Computed values

formula  space group  case  functional  remark  result
Ag2AuGaF6  C2/m  -  evGW0@r2SCAN  -  computed max. energy gap near EF 3.632 eV; computed energy gap between occupied and unoccupied states 3.632 eV
SrPS3  P21/c  -  AM05  -  computed max. energy gap near EF 3.268 eV; computed energy gap between occupied and unoccupied states 3.268 eV
TaAu2Cu(1 1 0) slab  P4mm  thickness t = 8.1 Å  DFT-PBEsol  -  workfunction 4.7 eV
Hf2N(10-10) slab  P-3m1  thickness t = 11.1 Å  TM  -  density of electronic states g(E) within roughly 0.2 eV on either side of the Fermi level 0.936 states/eV per atom
PdPt3P2Te6  C2/m  -  HSE12  -  density of electronic states g(E) within roughly 0.4 eV on either side of the Fermi level 0.233 states/eV per atom
Ti5In6  C2/m  vanadium-on-Ti substitution (site 2 of 3), on 1 of 15 sublattice sites  DFT-r2SCAN  doubtful  total spin moment per cell 1.792 Bohr magnetons
MgBe5NiO8  Immm  -  HSE12  -  computed bandgap energy 4.0 eV
Bi3O4Br  P4/mmm  neutral point defect Bi_{i}, relative to the pure elements, supercell of 32 atoms  MACE-MPA-0+D3(BJ) (machine-learned potential)  -  E_f 4.8 eV
In5P2Sb3  Cm  neutral point defect V_{P} (site 2 of 2), relative to the pure elements, supercell of 40 atoms  DFT-HSE06  doubtful: it includes the strain energy of another functional's geometry  E_f 2.4 eV
Nb2W2Ge3Si5  Pmm2  -  WC  -  density of electronic states g(E) within roughly 0.4 eV on either side of the Fermi level 0.277 states/eV per atom
MgAgBi  -  (110) slab, ca. 12 Å thick, outermost silver exchanged for mercury  DFT-HSE06  -  workfunction 4.2 eV
IrIn  C2/m  (010) surface, 8.9 Å film  HSE03  -  computed bandgap energy 0.0 eV